Calculated properties

Formula  Functional  Remark  Formation energy, ΔE_form, using solid Al, CH4 gas and H2 gas as references [eV]
AlH(EtCp) adsorbed on Al-terminated RuAl(100)  r²SCAN+rVV10//rev-vdW-DF2  the same calculation in rev-vdW-DF2 missed its lab check  6.89